Calculated properties

With HSE06+BSE, we obtain for RbScGaF7 [Amm2] (+2.4% uniaxial strain along [001]) a binding energy of the lowest direct exciton of 1.480 eV, an energy of the lowest bright exciton of 5.569 eV and a refractive index at 589 nm with excitons of 1.592.
With G0W0+BSE, we obtain for ilmenite-type LiNbO<sub>3</sub> (+1.5% uniaxial strain along [1-100]) a binding energy of the lowest direct exciton of 0.977 eV, an energy of the lowest bright exciton of 5.391 eV and a refractive index at 589 nm with excitons of 2.104. In experiments on unstrained LiNbO3 (R3c), the refractive index is 2.29 (single crystal, at 633 nm, listed as n0).